rhombohedral Mn3FeSi4 [No. 146]; LDA; volume 10.8 Å^3/atom